Within PBEsol at r²SCAN's lattice, a pair made of a S-on-O substitution and a B-on-Si substitution in alpha-quartz silica (C1-symmetric defect with net charge 0) is found to have a mean separation of the defect's boron atom from 3 neighbouring oxygen atoms of 1.408 Å.